Calculated properties

Compound; Symmetry; Case; Theory; Remark; Result
ordered HgS0.5Se0.5; Pmn21, orthorhombic; -; Stillinger-Weber (force field); -; volume 26.6 Å³ per atom
LiAg3I4; P-43m; Zn substituting for Li, 1 in 4; PBEsol; doubtful: the moment doesn't fit the electron count, so bands are partly filled on this k-mesh; "net spin moment of the cell 0.745 μB; largest spin moment on one atom 0.202 μB"
Sb2SeTe2; -; neutral antimony-site vacancy (next to 6 Te) in a sheet, 35 atoms per supercell; PBEsol; -; "height between the outermost atoms 7.185 Å; mean outward shift of the defect site's first shell of neighbours -0.163 Å; largest shift of a host atom 0.231 Å"
Ga5AlSbAs5; P2, monoclinic; -; r2SCAN; -; energy of formation -0.43 eV per atom